Simulation summary

Crystal & Space group & Case & Method & Remark & Result \\
\hline
CrGe$_3$Nb$_4$ & I4/mcm & - & GGA-PBE & - & net magnetic moment μ 0.0 μB per atom \\
S$_6$SnTiZr & - & atomically thin sheet & GGA-PBE & - & IP 6.5 eV \\
Cd$_7$S$_5$Se$_2$ & I-4m2 & - & DFT-LDA & doubtful: it includes the strain energy of another functional's geometry & heat of formation -0.6 eV/atom \\
NbO$_3$Pb & Pm-3m & - & r²SCAN+rVV10 & - & atomic volume 13 A^3/atom \\
NbSe2F & P212121 & - & GGA-PBE & - & computed bandgap energy 0.5 eV \\
cobalt monogermanide & Pnma & - & PET-OMat-S (machine-learned potential) & - & atomic volume 13 A^3/atom \\
Ba$_2$O$_6$TiZr & P4/mmm & -3% biaxial strain in the (001) plane & PET-OMat-S (machine-learned potential) & - & atomic volume 14 A^3/atom \\
CdHgSSe & R3m & -3% biaxial strain in the (0001) plane & revPBE & without LO-TO splitting & maximum zone-center phonon frequency (no LO-TO splitting) 262 cm^-1 \\
CoSiTi & P-62m & -2% uniaxial strain along [1-100] & MACE-MPA-0 (machine-learned potential) & - & elastic strain energy 2.666 meV atom⁻¹; uniaxial stress (tension positive) -3.359 GPa \\
WMoO6 & P4/mmm & - & SCAN & doubtful: it includes the strain energy of another functional's geometry & heat of formation -2.1 eV/atom \\
ordered Ga$_{0.25}$Al$_{0.75}$N & P-4m2 & at 10 GPa & GGA-PBEsol & - & atomic volume 10 A^3/atom \\
Cd4S2SeTe & C2/m & - & DFT-LDA & - & density of states within about 0.2 eV of the Fermi energy 0.181 states/eV per atom \\